bixbyite indium sesquioxide [Ia$\bar{3}$], In-site Os, charge +1, spin 1, on the In site with 6 O at a mean 2.18 Å, about Ci symmetry, nucleus: In with 6 O at 2.12 to 2.29 Å, 3.35 Å from the atom with the most spin, mean of 2 alike
functional: PBEsol on HSE06 geometries
remark: the sign means little, as η is near 1
quadrupole coupling eQVzz/h of ¹¹⁵In: 127 MHz